Formula, Space group, System, Method, Result, measured
Pb4SSe2Te, F222, -, DFT-LDA, R at 589 nm 62.45 %; n at 589 nm 5.968; n at 193 nm 1.274; k at 193 nm 1.405, -
Hf2Fe2Ir2TlGa, P-4m2, -, mTASK, R at 589 nm 51.05 %; n at 589 nm 4.483; k at 589 nm 2.563; n at 193 nm 1.902; k at 193 nm 2.402, -
PoS₂Sn₆Te₃, No. 12, [010] axis strained uniaxially by +1.5%, r2SCAN meta-GGA, R at 589 nm 66.54 %; n at 589 nm 4.151; k at 589 nm 4.806; n at 193 nm 1.230; k at 193 nm 1.517, -
IrMg₃O₆, No. 148, -, revTPSS, R at 589 nm 31.04 %; n at 589 nm 1.476; k at 589 nm 1.559; n at 193 nm 1.926; k at 193 nm 1.357, -
zeta′-Au₅Sn, -, applied [0001]–[11̄00] shear of +4.5%, MS-PBEl, R at 589 nm 69.30 %; n at 589 nm 1.804; k at 589 nm 3.955; n at 193 nm 1.612; k at 193 nm 1.731, -
CdPt₅, No. 65, -, r2SCAN meta-GGA, R at 589 nm 71.70 %; n at 589 nm 2.352; k at 193 nm 1.578, -
CuHfN₂, No. 141, -, r2SCAN meta-GGA, R at 589 nm 23.14 %; n at 589 nm 1.522; k at 589 nm 1.249; n at 193 nm 2.151; k at 193 nm 1.437, -
HfAg, P4/nmm, +2.25% shear strain between [100] and [001], DFT (PBEsol), R at 589 nm 56.49 %; n at 589 nm 3.822; k at 589 nm 3.448; n at 193 nm 1.798; k at 193 nm 1.945, -
WO3, P6/mmm, -, DFT (PBEsol), R at 589 nm 30.83 %; n at 589 nm 3.279; k at 589 nm 0.808; n at 193 nm 1.708; k at 193 nm 1.044, WO3 (P21/c): refractive index = 2.3
MnNi2Al3, P4/mmm, -, r2SCAN meta-GGA, R at 589 nm 48.38 %; n at 589 nm 2.207; k at 589 nm 2.611; n at 193 nm 1.833; k at 193 nm 2.317, -
AuPd₂Sn, No. 47, -, DFT (PBEsol), R at 589 nm 58.91 %; n at 589 nm 2.796; k at 589 nm 3.579; k at 193 nm 1.897, -
Cu10AlPt, P-62m, on the lattice of Cu10AlIn, r2SCAN meta-GGA, R at 589 nm 68.94 %; k at 589 nm 3.840; n at 193 nm 1.185; k at 193 nm 1.650, -